- VW2Si6 in I4/mmm, No. 139, Ta replacing vanadium (Ta_V), 1 in every 4 substituted: HSE06 energy of substitution 0.2 eV
- Ga3AlP2Sb2 in R3m: r2SCAN+SOC DOS near EF (about ±0.4 eV) 0.035 states/eV per atom
- Ti6PtIn in Pm-3, No. 200, neutral In on the Ti site (In_Ti), 32-atom host supercell, chemical potentials taken from the elemental phases: SevenNet-l3i5 (machine-learned potential) E_f 0.4 eV
- Mn3Sn2Se2 in R-3m, Ge substituting for Sn (12-fold site), 1 in 8: PBEsol energy of substitution 0.5 eV